Calculated properties

| crystal | space group | case | theory | remark | average volume per atom [A^3/atom] |
|---|---|---|---|---|---|
| ordered Si0.5Ge0.5 | P1 | at a pressure of 5 GPa | SevenNet-0 (machine-learned potential) | doubtful | 19.2 |